Calculated properties

With r2SCAN meta-GGA, we obtain for Lu8O8H7F (space group R3m) (at 5 GPa) a volume of 11.4 Å³ per atom.
With rSCAN, we obtain for L12 Pd₃Ti (space group Pm3̄m) (-2.4% uniaxial deformation along [111]) a density of states within about 0.2 eV of the Fermi level of 0.509 states/eV per atom, a mean Fermi velocity of 2.309 10⁵ m/s, an energy relative to the unstrained cell of 8.635 meV/atom and a uniaxial stress, positive in tension of -7.557 GPa.
Calculations on Zr2PdAuGa4 (space group Amm2) with r2SCAN meta-GGA yield a formation energy of -0.61 eV per atom.
Experiment gives TeO2 (phase not stated) a refractive index of 2.26 (single crystal, at 630 nm, anomalous Bragg diffraction geometry). With rev-vdW-DF2, we obtain for TeO2 (space group P42/mbc) an onset of strong absorption (10 per μm) of 3.414 eV, a reflectance at 589 nm of 18.57 %, a refractive index at 589 nm of 2.515, an extinction coefficient at 589 nm of 0.000, a refractive index at 193 nm of 1.815 and an extinction coefficient at 193 nm of 1.614.
Calculations on Al₃NiCo (space group Imm2) ((100) plane strained biaxially by +0.5%) with r2SCAN meta-GGA yield a lattice constant a of 2.752 Å, a lattice constant b of 3.669 Å, a lattice constant c of 12.83 Å, a density of 5.090 g/cm³, a mean distance to the nearest neighbour of 2.406 Å and a shortest distance from Co to its first shell of neighbours of 2.400 Å.
Calculations on GaAlPt₂Rh (space group Cmmm) ((100) plane strained biaxially by -1.2%) with r2SCAN meta-GGA yield a calculated band gap of 0.00 eV.
With HSE06 hybrid DFT, we obtain for RhSrBaH₅ (space group Imm2) (remark: doubtful) a hole mass (harmonic mean over directions) of 1.814 m_e.
Calculations on Ni₅Mn₄ (space group I4/mmm) ((001) plane strained biaxially by -3%) with PBEsol+DMFT (remark: not the ground state) yield a largest lasting moment of a d shell in the paramagnet of 3.141 μB and a largest instantaneous moment of a d shell of 3.397 μB.